First-principles data

Task: estimate the r2SCAN meta-GGA result for V as a dilute alloying solute in D03 WTa3.
Answer: dilute heat of solution of V -0.08 eV, dissolution energy of vanadium at saturation 0.19 eV and V solute misfit volume ΔV -3.0 Å^3

Task: estimate the r2SCAN meta-GGA result for a dilute V solute in Ti5N2 [C2/c].
Answer: dilute heat of solution of V 0.38 eV, dissolution energy of vanadium at saturation 0.40 eV and V solute misfit volume ΔV -3.0 Å^3

Q: What does r2SCAN meta-GGA give for V as a dilute alloying solute in Hf4SiC2 [Cmcm]?
A: The dilute heat of solution of V is 0.29 eV, the dissolution energy of vanadium at saturation is 0.79 eV and the V solute misfit volume ΔV is -8.1 Å^3.

Task: estimate the r2SCAN meta-GGA result for V as a dilute alloying solute in NbTiC2 [R-3m].
Answer: dilute heat of solution of V -0.76 eV, dissolution energy of vanadium at saturation 0.46 eV and V solute misfit volume ΔV -4.3 Å^3

Q: What does DFT (PBEsol) give for V as a dilute alloying solute in MoZrN [P4/nmm]?
A: The dilute heat of solution of V is -0.48 eV, the dissolution energy of vanadium at saturation is 0.40 eV and the V solute misfit volume ΔV is -6.1 Å^3.

Q: What does r2SCAN meta-GGA give for V as a dilute alloying solute in CsCl-type FeSi?
A: The dilute heat of solution of V is -0.50 eV, the dissolution energy of vanadium at saturation is 0.30 eV and the V solute misfit volume ΔV is 2.6 Å^3.

Task: estimate the r2SCAN meta-GGA result for V as a dilute alloying solute in Ir4Fe5 [I4/mmm].
Answer: dilute heat of solution of V -0.90 eV, dissolution energy of vanadium at saturation 0.49 eV and V solute misfit volume ΔV 1.2 Å^3

Task: estimate the r2SCAN meta-GGA result for a dilute V solute in Zr3N2 [R-3c].
Answer: dilute heat of solution of V 1.20 eV, dissolution energy of vanadium at saturation 1.20 eV and V solute misfit volume ΔV -7.0 Å^3

Q: What does r2SCAN meta-GGA give for V as a dilute alloying solute in Ti2ZrC2 [R-3m]?
A: The dilute heat of solution of V is 0.32 eV, the dissolution energy of vanadium at saturation is 0.32 eV and the V solute misfit volume ΔV is -3.1 Å^3.

Q: What does r2SCAN meta-GGA give for V as a dilute alloying solute in beta-ZrSi [Cmcm]?
A: The dilute heat of solution of V is -0.01 eV, the dissolution energy of vanadium at saturation is 1.23 eV and the V solute misfit volume ΔV is -8.2 Å^3.

Q: What does r2SCAN meta-GGA give for V as a dilute alloying solute in CrW8 [I4/mmm]?
A: The dilute heat of solution of V is -1.00 eV, the dissolution energy of vanadium at saturation is -0.56 eV and the V solute misfit volume ΔV is 1.3 Å^3.

Task: estimate the r2SCAN meta-GGA result for V as a dilute alloying solute in Zr2Hf3N4 [C2/m].
Answer: dilute heat of solution of V 1.00 eV, dissolution energy of vanadium at saturation 1.17 eV and V solute misfit volume ΔV -4.8 Å^3

Q: What does r2SCAN meta-GGA give for V as a dilute alloying solute in Mo2C [P-31m]?
A: The dilute heat of solution of V is -0.81 eV, the dissolution energy of vanadium at saturation is 0.14 eV and the V solute misfit volume ΔV is -2.3 Å^3.